Simulation summary

When Sr₂Cu₂ZrS₅ (No. 12) is calculated with r²SCAN, the distance to the next valence band is 0.07 eV.
When Hf₃MnRh₂ (No. 123) is calculated with r²SCAN, the calculated band gap is 0.00 eV.
We ran r²SCAN on Ta₂Nb₁₀RuAu₃ (No. 47) and found that its formation energy is -0.16 eV/atom.
When Rb2Cu2NiF6 (C2/m) is calculated with r2SCAN+U, the hole mass (at 2° from c) is 2.5 m_e, the hole mass (along b) is 11 m_e and the hole mass (at 2° from the normal to the bc plane) is 28 m_e.
We ran r²SCAN on La₃Zn₃Si₂ (No. 63) and found that its states at the Fermi level is 0.52 per eV per atom.
We ran r2SCAN+rVV10 on La4Bi3As (Cmmm) and found that its states at the Fermi level per eV per atom of its element (La 5d) is 0.071, its states at the Fermi level per eV per atom of its element (La 4f) is 0.019, its states at the Fermi level per eV per atom of its element (Bi 6s) is 0.00, its states at the Fermi level per eV per atom of its element (Bi 6p) is 0.071, its states at the Fermi level per eV per atom of its element (As 4s) is 0.00 and its states at the Fermi level per eV per atom of its element (As 4p) is 0.041.
When KAm2F8 (C2/m) is calculated with r²SCAN, the volume is 15.1 Å³/atom.
We ran r2SCAN+rVV10 on RbInSnCl₆ (No. 149) and found that its calculated least direct gap is 3.35 eV and its calculated band gap with spin-orbit coupling is 3.02 eV.
We ran r²SCAN on Hf2CTe (R3m) and found that its shear modulus is 108 GPa, its Young's modulus is 262 GPa, its Poisson ratio is 0.21, its density is 11.8 g/cm³, its hydrostatic bulk modulus is 150 GPa and its universal anisotropy index is 0.02.
We ran r²SCAN on Sc3InCN (P-3m1) and found that its states at the Fermi level per eV per atom of its element (Sc 3d) is 0.46, its states at the Fermi level per eV per atom of its element (In 5s) is 0.11, its states at the Fermi level per eV per atom of its element (In 5p) is 0.59, its states at the Fermi level per eV per atom of its element (C 2p) is 0.58 and its states at the Fermi level per eV per atom of its element (N 2p) is 0.031.
We ran r²SCAN on Pr₅O₄(TeO₃)₂Br₃ (No. 12) and found that its electron effective mass is 1.10 m_e.
When RbTl₃Pu₂Se₆ (No. 12) is calculated with HSE06, the calculated band gap is 0.00 eV.
When Rh₂SnSi (No. 59) is calculated with r²SCAN, the permittivity at 633 nm (ε1) is -1.2 and the permittivity at 633 nm (ε2) is 14.
When YRuIn₃ (No. 221) is calculated with r²SCAN, the states at the Fermi level is 0.30 per eV per atom.
When PdAu₂In₄ (No. 166) is calculated with r²SCAN, the nearest neighbours (Au–In) is 2.75 Å, the nearest neighbours (Pd–Au) is 2.75 Å and the nearest neighbours (Pd–In) is 2.79 Å.
We ran r²SCAN on 121Sb Mössbauer spectroscopy of Y₇SbS₅ (No. 63) and found that its isomer shift against InSb (Sb) is 1.68 mm/s, its quadrupole coupling (Sb) is 6.19 mm/s, its field gradient Vzz (Sb) is -14.1 ×10²¹ V/m² and its field gradient's asymmetry (Sb) is 0.66.